DFT (PBEsol) predicts that the ordered HgS0.2Te0.8 (100) surface [Imm2, orthorhombic] (9.1 Å thick layer) has an avg. NN distance r_NN of 2.663 Å, a slab thickness between the outermost nuclei of 7.454 Å and a minimum distance between any two atoms of 2.483 Å.
DFT (PBE) gives the (001) surface of SrI2 [Pnma] (12.8 Å film) an avg. NN distance r_NN of 3.234 Å, a slab thickness between the outermost nuclei of 14.63 Å and a minimum distance between any two atoms of 3.125 Å.
DFT (LDA) gives the wurtzite boron phosphide (11-20) surface (4.7 Å thick layer) an avg. NN distance r_NN of 1.881 Å, a slab thickness between the outermost nuclei of 3.383 Å and a minimum distance between any two atoms of 1.859 Å.
DFT (PBE) predicts that the (11-20) surface of CdZn2Se3 [P3m1] (6.2 Å film) has an avg. NN distance r_NN of 2.470 Å, a slab thickness between the outermost nuclei of 4.762 Å and a minimum distance between any two atoms of 2.415 Å.
DFT (PBEsol) predicts that the NiPtSi2 (010) surface [Pmc21, orthorhombic] (17.3 Å thick layer) has an avg. NN distance r_NN of 2.317 Å, a slab thickness between the outermost nuclei of 16.04 Å and a minimum distance between any two atoms of 2.263 Å.
DFT (PBEsol) gives the (11-20) surface of Zn3S2Se [P3m1] (7.7 Å film) an avg. NN distance r_NN of 2.290 Å, a slab thickness between the outermost nuclei of 6.439 Å and a minimum distance between any two atoms of 2.250 Å.
DFT (PBEsol) gives the cubic zinc sulphide (110) surface (11.4 Å thick layer) an avg. NN distance r_NN of 2.281 Å, a slab thickness between the outermost nuclei of 9.773 Å and a minimum distance between any two atoms of 2.247 Å.
DFT (PBEsol) predicts that a (100)-oriented film of SnCu2Ag (~9 Å thick, indexed on the ordered crystal's axes, outermost Sn replaced by Ta) has an avg. NN distance r_NN of 2.617 Å, a z_max − z_min of the atomic positions of 7.008 Å and a first-neighbor distance from a substitutional site to the film's host atoms of 2.579 Å.
DFT (PBEsol) gives a (100)-oriented surface of MgSiO3 (magnesium metasilicate) [C2/m, monoclinic] (20.7 Å thick layer) an avg. NN distance r_NN of 1.776 Å, a slab thickness between the outermost nuclei of 19.59 Å and a minimum distance between any two atoms of 1.624 Å.
rev-vdW-DF2 gives a sheet of Sn2BiSb3Te8 [Cm] (1 layer) an avg. NN distance r_NN of 3.066 Å, a z_max − z_min of the atomic positions of 11.23 Å, a unit-cell parameter a of 4.354 Å and a b of 7.551 Å.
DFT (PBE) predicts that the (11-20) surface of ScAlSb2 [R3m] (6.7 Å film) (remark: doubtful: the cell's symmetry or starting geometry may have kept it from a lower structure) has an avg. NN distance r_NN of 2.721 Å, a slab thickness between the outermost nuclei of 4.934 Å and a minimum distance between any two atoms of 2.660 Å.
DFT (r2SCAN) predicts that the (11-20) surface of InAl2P3 [P3m1] (8.0 Å film) has an avg. NN distance r_NN of 2.362 Å, a slab thickness between the outermost nuclei of 6.762 Å and a minimum distance between any two atoms of 2.306 Å.
DFT (r2SCAN) predicts that the ordered CdSe0.5Te0.5 (11-20) surface [P3m1, trigonal] (6.7 Å thick layer) has an avg. NN distance r_NN of 2.658 Å, a slab thickness between the outermost nuclei of 5.044 Å and a minimum distance between any two atoms of 2.584 Å.
DFT (r2SCAN) predicts that the TlScS2 (11-20) surface [P63/mmc, hexagonal] (9.3 Å thick layer) has an avg. NN distance r_NN of 2.635 Å, a slab thickness between the outermost nuclei of 8.669 Å and a minimum distance between any two atoms of 2.434 Å.
DFT (PBE) gives a (100)-oriented film of NaFeAs (sodium iron arsenide) (~8 Å thick, indexed on the ordered crystal's axes, outermost As replaced by Ga) an avg. NN distance r_NN of 2.538 Å, a z_max − z_min of the atomic positions of 6.583 Å and a first-neighbor distance from a substitutional site to the film's host atoms of 2.345 Å.
rev-vdW-DF2 gives a two-dimensional structure of CdPbBr4 [P2/m, monoclinic] (number of layers: 2) an avg. NN distance r_NN of 2.859 Å, a z_max − z_min of the atomic positions of 9.682 Å and a mean interlayer distance of 6.319 Å.
DFT (r2SCAN) predicts that the W3Nb (010) surface [Cmmm, orthorhombic] (9.0 Å thick layer) has an avg. NN distance r_NN of 2.714 Å, a slab thickness between the outermost nuclei of 6.889 Å and a minimum distance between any two atoms of 2.681 Å.
PBE+D3(BJ) predicts that a sheet of GaSe [P-6m2] (4 layers) has an avg. NN distance r_NN of 2.467 Å, a z_max − z_min of the atomic positions of 28.64 Å and a mean interlayer distance of 7.938 Å.
DFT (LDA) predicts that a (11-20)-oriented surface of In2S3 (indium(III) sulfide) [R-3, rhombohedral] (9.7 Å thick layer) has an avg. NN distance r_NN of 2.455 Å, a slab thickness between the outermost nuclei of 9.559 Å and a minimum distance between any two atoms of 2.359 Å.
r2SCAN+D3(BJ) predicts that a two-dimensional structure of Sb2Ge3O9 [P63/m, hexagonal] (number of layers: 2) has an avg. NN distance r_NN of 1.776 Å, a z_max − z_min of the atomic positions of 9.682 Å and a mean interlayer distance of 4.771 Å.
rev-vdW-DF2 predicts that a two-dimensional structure of GeBi2Se2Te2 [R3m, rhombohedral] (layer number N = 1) has an avg. NN distance r_NN of 2.923 Å, a z_max − z_min of the atomic positions of 11.01 Å and a unit-cell parameter a of 4.185 Å.
DFT (PBEsol) predicts that the (111) surface of AuSn2 [Fm-3m] (3.9 Å film) has an avg. NN distance r_NN of 2.865 Å, a slab thickness between the outermost nuclei of 1.765 Å and a minimum distance between any two atoms of 2.865 Å.
DFT (PBEsol) predicts that the chalcopyrite magnesium silicon nitride (110) surface (6.5 Å thick layer) has an avg. NN distance r_NN of 1.779 Å, a slab thickness between the outermost nuclei of 5.292 Å and a minimum distance between any two atoms of 1.644 Å.
DFT (PBE) predicts that the (100) surface of HfCoNiSi2 [I-4m2] (3.7 Å film) has an avg. NN distance r_NN of 2.257 Å, a slab thickness between the outermost nuclei of 3.044 Å and a minimum distance between any two atoms of 2.208 Å.